DFT results

## PrSn₂ (space group Cmmm)
r2SCAN results
nearest neighbours (Sn–Sn): 2.99 Å
nearest neighbours (Pr–Sn): 3.28 Å